DFT results

Pd4Sn2Si3 (space group Amm2); DFT (r2SCAN); volume: 19.6 Å3/atom
AlPO4 (space group P3121), at 15 GPa; DFT-PBEsol; calculated minimum vertical band gap: 6.391 eV